First-principles data

Be-doped Si (Fd-3m, 3.12 at.% substitutional Be, 1.5×10²¹ cm⁻³), periodic array of neutral dopants, at the undoped r2SCAN lattice, no spin-orbit coupling by TASK on r2SCAN geometries (remark: not checked against measurements) → Fermi energy measured down from the top of the valence band in the dopant-free host with as many holes and a uniform neutralizing background 0.669 eV
AlP (F-43m) with C on 3.12% of the P sites (7.6×10²⁰ cm⁻³), periodic array of neutral dopants, at the undoped r2SCAN lattice, no spin-orbit coupling by TASK on r2SCAN geometries (remark: not checked against measurements) → energy difference between the valence band edge and the Fermi level (Ev − EF) 0.123 eV, CBM position above EF 2.601 eV
GaAlAs2 (P-4m2) at a substitutional Be doping level of 1.4×10²¹/cm³ (12.5% of Ga positions), ordered alloy, periodic array of neutral dopants, at the undoped r2SCAN lattice, no spin-orbit coupling by HSE06 on r2SCAN geometries (remark: not checked against measurements) → energy difference between the valence band edge and the Fermi level (Ev − EF) 0.289 eV, CBM position above EF 2.159 eV
GaAlAs2 (P-4m2) with Zn on 12.5% of the Ga sites (1.4×10²¹ cm⁻³), ordered alloy, periodic array of neutral dopants, at the undoped r2SCAN lattice, no spin-orbit coupling by HSE06 on r2SCAN geometries (remark: not checked against measurements) → Fermi energy measured down from the top of the valence band in the dopant-free host with as many holes and a uniform neutralizing background 0.297 eV